When the (112̄0) face of rhombohedral Cd₅S₃SeTe (space group R3m, rhombohedral) (6.4 Å thin film) is calculated with PBE+D3(BJ) (remark: doubtful: it includes the strain energy of another functional's geometry), the surface formation energy is 0.5 J m-2.
We ran PBEsol on the (110) surface of PbBi (space group P4/mmm) (5.0 Å film) (remark: doubtful: it includes the strain energy of another functional's geometry) and found that its surface formation energy is 0.4 J m-2.
We ran PBEsol+U on the (100) face of monoclinic NaCuO₂ (space group C2/m, monoclinic) (5.7 Å thin film) (remark: doubtful: it includes the strain energy of another functional's geometry) and found that its surface formation energy is 0.3 J m-2.
We ran revPBE on the (010) face of monoclinic YNbO₄ (space group P2/c, monoclinic) (10.8 Å thin film) (remark: doubtful: it includes the strain energy of another functional's geometry) and found that its surface formation energy is 0.9 J m-2.
We ran PBE on the (110) face of tetragonal Zn₂GeO₄ (space group I4̄2d, tetragonal) (10.1 Å thin film) (remark: doubtful: it includes the strain energy of another functional's geometry) and found that its surface formation energy is 0.9 J m-2.
We ran rev-vdW-DF2 on the (001) face of monoclinic MgPt₂Al (space group P2₁, monoclinic) (14.9 Å thin film) (remark: doubtful: it includes the strain energy of another functional's geometry) and found that its surface formation energy is 1.3 J m-2.
We ran PET-MAD-S 1.6 (machine-learned potential) on the (110) face of orthorhombic SnSSe (space group Imma, orthorhombic) (8.0 Å thin film) and found that its surface formation energy is 0.4 J m-2.
When the (001) surface of CaAgZn (space group C2/m) (15.9 Å film) is calculated with PBEsol, the surface formation energy is 0.7 J m-2.
When the (100) face of orthorhombic HfPtGe₂ (space group Pmn2₁, orthorhombic) (3.8 Å thin film) is calculated with r²SCAN+rVV10+SOC (remark: doubtful: it includes the strain energy of another functional's geometry), the surface formation energy is 1.5 J m-2.
We ran PBE on the (100) face of polar orthorhombic ZrO₂ (10.5 Å thin film) (remark: doubtful: it includes the strain energy of another functional's geometry) and found that its surface formation energy is 1.1 J m-2. When ZrO2 (monoclinic, P21/c) is measured, the mean surface energy is 1.9 J/m² (surface enthalpy, derived from calorimetric data).
When the (001) face of rocksalt AlAs (13.1 Å thin film) is calculated with PET-OMAD-S (machine-learned potential), the surface formation energy is 0.5 J m-2.
We ran r2SCAN on the (100) face of orthorhombic IrPdSi₂ (space group Pmn2₁, orthorhombic) (3.5 Å thin film) (remark: doubtful: it includes the strain energy of another functional's geometry) and found that its surface formation energy is 1.5 J m-2.
We ran PBE on the (100) face of monoclinic AgIn (space group C2/m, monoclinic) (12.0 Å thin film) and found that its surface formation energy is 0.4 J m-2.
When the (001) surface of GeSiO4 (space group P21/c) (4.7 Å film) is calculated with vdW-DF-cx (remark: doubtful: it includes the strain energy of another functional's geometry), the surface formation energy is 1.3 J m-2.
We ran PBEsol on the (100) face of monoclinic Cu₂NCl (space group C2, monoclinic) (9.5 Å thin film) and found that its surface formation energy is 0.7 J m-2.
We ran PW91 on the (001) face of orthorhombic NaO₄Cl (space group Cmcm, orthorhombic) (7.1 Å thin film) (remark: doubtful: it includes the strain energy of another functional's geometry) and found that its surface formation energy is 0.2 J m-2.
We ran PBE on the (100) surface of SrAu2As2 (space group P4/nmm) (9.0 Å film) (remark: doubtful: it includes the strain energy of another functional's geometry) and found that its surface formation energy is 0.6 J m-2.
When the (112̄0) face of rhombohedral CdHgAsI (space group R3m, rhombohedral) (4.4 Å thin film) is calculated with MACE-MPA-0 (machine-learned potential), the surface formation energy is 0.0 J m-2.
When the (100) face of orthorhombic TaV (space group Cmmm, orthorhombic) (8.0 Å thin film) is calculated with LDA (remark: doubtful: it includes the strain energy of another functional's geometry), the surface formation energy is 2.7 J m-2.
When the (112̄0) face of trigonal MgCdSTe (space group P3m1, trigonal) (8.6 Å thin film) is calculated with PBE+D3(BJ) (remark: doubtful: it includes the strain energy of another functional's geometry), the surface formation energy is 0.4 J m-2.
We ran PBE on the (112̄0) face of trigonal InGaAlAs₃ (space group P3m1, trigonal) (4.1 Å thin film) (remark: doubtful: it includes the strain energy of another functional's geometry) and found that its surface formation energy is 0.4 J m-2.
When the (0001) face of rhombohedral InCu₃O₂ (space group R3̄m, rhombohedral) (13.1 Å thin film) is calculated with PBE, the surface formation energy is 0.1 J m-2.
When the (100) face of monoclinic BaCO₃ (space group C2/m, monoclinic) (13.5 Å thin film) is calculated with PBEsol, the surface formation energy is 0.4 J m-2.
When the (001) face of monoclinic BaNi₂As₂ (space group C2/m, monoclinic) (11.7 Å thin film) is calculated with PBE (remark: doubtful: it includes the strain energy of another functional's geometry), the surface formation energy is 0.6 J m-2.